Calculated properties

NdZnAsO (space group P4/nmm, #129), (100) facet, 4.0 Å thick film | DFT (r2SCAN) (remark: doubtful: it includes the strain energy of another functional's geometry) | γ_surf 0.56 J m-2
PbZnTe2 (space group P3m1), sheet, 2 layers | HISS+SOC | me* 0.13 mₑ
WMo2CrN4 (space group P-6m2, #187) | N12 | DOS within ~0.4 eV of EF 0.569 states/eV per atom
Pd2MnTe4 (space group I41/amd, #141), As on the Te site, on 1 of 16 sublattice sites | DFT (r2SCAN) (remark: doubtful) | energy of substitution 0.41 eV
Sc4Ru3Ga (space group R-3m, #166), (10-10) facet, 3.9 Å thick film | DFT (r2SCAN) | average nearest-neighbor distance 2.473 Å | slab thickness between the outermost nuclei 3.591 Å | minimum interatomic distance 2.246 Å
ordered PbMg0.5Cd0.5SnSe3 (space group C2, #5) | r2SCANh | strong optical absorption onset E_onset at 10 μm⁻¹ 1.803 eV | R(589 nm) 43.90 % | refractive index at 589 nm 4.623 | extinction coefficient κ (λ = 589 nm) 1.160 | refractive index at 193 nm 1.248 | extinction coefficient κ (λ = 193 nm) 1.704
ordered CaRhFeAs1.5P0.5 (space group C2, #5) | DFT (r2SCAN) (remark: doubtful: it relaxed to a cell whose proportions differ from the given one's by over 8%) | E_f -0.68 eV/atom
alpha-Bi2O3 (space group P21/c) | TASK | theoretical bandgap energy 3.29 eV [lab value: band gap 2.85 eV (α, monoclinic)]
CuSnBi (space group F-43m, #216) | DFT (r2SCAN) | average volume per atom 24.3 A^3/atom
ordered Hf0.25Zr0.5Ti0.25O2 (space group C2/m, #12), H on the O site (next to 1 Hf and 2 Zr), on 1 of 24 sublattice sites | SevenNet-l3i5 (machine-learned potential) | energy of substitution 4.72 eV
Nb6NiCu (space group I4/mmm), (100) surface, 11.6 Å film | N12 | work function 4.07 eV
K2CaSn2S4 (space group C2/m, #12), neutral S vacancy (5-fold site), 27-atom cell, chemical potentials of the pure elements | hybrid DFT (HSE06) | energy of formation 2.83 eV